DFT results

At the rev-vdW-DF2//r²SCAN+rVV10 level, the etch step (*N)2(*NH)Si(OH) + HF(g) + H2O(g) → (*N)2SiF(OH)···*NH2 + H2O(g) (HF adding across the Si-N back bond (to *NH), with H2O as the proton's relay) on β-Si3N4(0001) surface with 6.0 NH2 groups and 6.0 NH groups per nm² (cell area 1.50 nm²) (remark: r2SCAN+rVV10 missed its lab check on barriers; a proton is already shared or passed in the adsorbed state) shows an E_a (from the adsorbed state) of 1.33 eV.
At the RPBE//r²SCAN+rVV10 level, the etch step (*O)SiF3 + HCl(g) + NH3(g) → *OH + NH3(g) + SiClF3(g) (HCl breaking the last Si-O back bond, with NH3 as the proton's relay; once the site has reacted with 1 HF) on α-quartz SiO2(0001) slab at a geminal hydroxyl coverage of 9.7 OH/nm² (cell area 1.44 nm²) (remark: r2SCAN+rVV10 missed its lab check on barriers; a barrierless path may exist; a higher saddle may lie on the way; a proton is already shared or passed in the adsorbed state; the saddle covers only a later part of the step) shows an E_a (from the adsorbed state) of 2.18 eV and an overall E_a (max. rise from any state to a later one, incl. desorption) of 2.18 eV.
According to rev-vdW-DF2//r²SCAN+rVV10, the etch step (*GeH)(*Si)2Si(OH) + HF(g) + HF(g) → (*GeH)(*Si)SiF(OH) + *SiH + HF(g) (HF breaking the Si-Si back bond, with a second HF as the proton's relay) on dimer-reconstructed (100) face of Si0.5Ge0.5 with OH bound to each dimer's silicon atom and H to its germanium partner, alternating sides along the row (silicon atom with starting bonds of 1.66 Å to oxygen, 2.35 and 2.36 Å to silicon and 2.47 Å to germanium, losing the 2.35 Å bond, 1.22 nm² simulation cell) (remark: r2SCAN+rVV10 missed its lab check on barriers; one random arrangement of the alloy) has an E_a (from the adsorbed state) of 1.38 eV, a barrier height relative to the separated reactants of 0.01 eV and a backward barrier from the surface-bound products of 1.01 eV.
According to r²SCAN+rVV10, the reaction Si-H* + SiH(NMe2)3 → Si-NMe2* + SiH2(NMe2)2 (ligand's swap with surface hydrogen) on Si(100)-(2×1), with one H on each dimer atom (1.18 nm² cell) (remark: not checked against measurements) has an activation energy E_a measured from the adsorbed state of 1.21 eV, an E_TS relative to the separated reactants of 0.64 eV, a backward activation energy from the adsorbed product complex of 0.85 eV and an overall E_a (max. rise from any state to a later state, incl. desorption) of 1.21 eV.
At the r²SCAN+rVV10 level, the etch step (*Ge)2(*GeH)Ge• + FNO(g) → (*Ge)2(*GeH)GeF + NO(g) (the dangling bond taking F from FNO) on Ge(100)-(2×1), with one H on each dimer atom (1.28 nm² cell) (remark: this method missed its lab check on barriers; no saddle was found; semilocal DFT tends to lower or remove radicals' barriers; the barrier from the intact adsorbed state is unknown) shows an activation energy barrier with the start of the path taken as zero of 0.00 eV and an overall E_a (max. rise from any state to a later one, incl. desorption) of 0.25 eV.